First-principles data

Fe5ZrSi3 in P4/mmm; r²SCAN; ρ: 6.45 g/cc; E_compound − E_competing phases: 13 meV atom⁻¹; E_coh: 5.18 eV per atom; total density of states (TDOS) at EF: 0.42 per eV per atom
VMg4O5 in I4/mmm; r²SCAN+U; ρ: 3.99 g/cc; E_compound − E_competing phases: 9 meV atom⁻¹
SnCdAg2Te4 in I-42m; r²SCAN+rVV10; ρ: 5.95 g/cc; E_compound − E_competing phases: 24 meV atom⁻¹; E_coh: 2.84 eV per atom
Y3CuSnSe7 in P63; r²SCAN; ρ: 5.67 g/cc; E_compound − E_competing phases: 33 meV atom⁻¹; E_coh: 4.59 eV per atom; vs experiment: density 5.8564 g/cm³ (hexagonal, calculated from X-ray cell)
ordered Hf0.25Zr0.75O2 in I-42m; r²SCAN; ρ: 7.14 g/cc; E_compound − E_competing phases: 32 meV atom⁻¹; E_coh: 7.57 eV per atom
La5AsS4 in Immm; r²SCAN; ρ: 5.65 g/cc; E_compound − E_competing phases: 4 meV atom⁻¹; E_coh: 5.76 eV per atom; total density of states (TDOS) at EF: 0.50 per eV per atom
RbSc2F7 in Cmmm; r²SCAN+rVV10; ρ: 3.63 g/cc; E_compound − E_competing phases: -12 meV atom⁻¹; E_coh: 5.65 eV per atom
HfCaGeO5 in C2/c; r²SCAN; ρ: 5.81 g/cc; E_compound − E_competing phases: 0 meV atom⁻¹; E_coh: 6.33 eV per atom
MoSrO3 in Imma; r²SCAN; ρ: 6.09 g/cc; E_compound − E_competing phases: -8 meV atom⁻¹; E_coh: 5.83 eV per atom; total density of states (TDOS) at EF: 0.30 per eV per atom; vs experiment: MoSrO3 (cubic perovskite, Pm-3m): density 6.127 g/cm³ (theoretical density)
InZnAgTe3 in Cm; r²SCAN+rVV10; ρ: 5.87 g/cc; E_compound − E_competing phases: 14 meV atom⁻¹; E_coh: 2.86 eV per atom
Mg3CuO4 in Pm-3m; r²SCAN; ρ: 4.51 g/cc; E_compound − E_competing phases: 30 meV atom⁻¹; E_coh: 4.95 eV per atom; total density of states (TDOS) at EF: 0.17 per eV per atom
Fe2O4B in P21/c; r²SCAN+U; ρ: 4.44 g/cc; E_compound − E_competing phases: 25 meV atom⁻¹
natroxalate (Na2C2O4); r²SCAN+rVV10; ρ: 2.45 g/cc; E_compound − E_competing phases: 23 meV atom⁻¹; E_coh: 5.31 eV per atom
chalcopyrite InAgSe2 in I-42d; r²SCAN; ρ: 5.63 g/cc; E_compound − E_competing phases: -34 meV atom⁻¹; E_coh: 3.12 eV per atom; vs experiment: density 5.81 g/cm³ (chalcopyrite, X-ray), cohesive energy 3.122 eV per atom (heat of atomization)
antifluorite Na2O, no spin; r²SCAN+U; ρ: 2.48 g/cc; vs experiment: Na2O (Fm-3m): density 2.395 g/cm³
Li4SrP3 in P4/mmm; r²SCAN; ρ: 2.41 g/cc; E_compound − E_competing phases: 14 meV atom⁻¹; total density of states (TDOS) at EF: 0.27 per eV per atom
Ni2CrS4 in Cm; r²SCAN; ρ: 4.55 g/cc; E_compound − E_competing phases: 64 meV atom⁻¹; E_coh: 4.14 eV per atom; total density of states (TDOS) at EF: 0.29 per eV per atom
SnCoF6 in R-3; r²SCAN+U; ρ: 4.51 g/cc; E_compound − E_competing phases: -73 meV atom⁻¹
Hg4Ag in Im-3m; r²SCAN; ρ: 11.05 g/cc; E_coh: 0.88 eV per atom; total density of states (TDOS) at EF: 0.29 per eV per atom
CuZr2GeSi3 in Cmcm; r²SCAN; ρ: 5.86 g/cc; E_compound − E_competing phases: 13 meV atom⁻¹; E_coh: 5.32 eV per atom; total density of states (TDOS) at EF: 0.27 per eV per atom
Mn5Al in P-3m1; r²SCAN; ρ: 5.77 g/cc; E_compound − E_competing phases: 7 meV atom⁻¹; E_coh: 3.41 eV per atom; total density of states (TDOS) at EF: 0.61 per eV per atom
Ge3Se4 in C2/m; r²SCAN+rVV10; ρ: 5.60 g/cc; E_compound − E_competing phases: 107 meV atom⁻¹; E_coh: 3.45 eV per atom; total density of states (TDOS) at EF: 0.32 per eV per atom
Zr3Y4O12 in P1, no spin; r²SCAN; ρ: 5.46 g/cc; E_coh: 7.40 eV per atom
norrishite (Mn2LiKSi4O12); r²SCAN+U; ρ: 3.24 g/cc; E_compound − E_competing phases: -17 meV atom⁻¹; vs experiment: density 3.21 g/cm³ (norrishite 1M, single crystal, calculated from X-ray cell)
In6Ba4O13 in Iba2; GGA-PBEsol; ρ: 6.69 g/cc; E_compound − E_competing phases: 37 meV atom⁻¹
V2CaO5 in Pmmn; r²SCAN; ρ: 3.70 g/cc; E_compound − E_competing phases: -13 meV atom⁻¹; E_coh: 6.12 eV per atom
InAl2As3 in Cc; r²SCAN+rVV10; ρ: 4.48 g/cc; E_compound − E_competing phases: 3 meV atom⁻¹; E_coh: 3.74 eV per atom
ilmenite-type NiMnO3 in R-3; r²SCAN+U; ρ: 5.67 g/cc
BiPtMg in F-43m; r²SCAN; ρ: 10.53 g/cc; E_coh: 3.83 eV per atom; total density of states (TDOS) at EF: 0.37 per eV per atom
Mn5B3 in I4/mcm; r²SCAN; ρ: 7.00 g/cc; E_compound − E_competing phases: 42 meV atom⁻¹; E_coh: 4.65 eV per atom; total density of states (TDOS) at EF: 0.39 per eV per atom
FeLaSi in P4/nmm, no spin; r²SCAN; ρ: 6.13 g/cc; E_coh: 4.85 eV per atom; total density of states (TDOS) at EF: 0.987 per eV per atom
NiCu2TeO6 in Ibca; r²SCAN+U; ρ: 6.24 g/cc; E_compound − E_competing phases: 12 meV atom⁻¹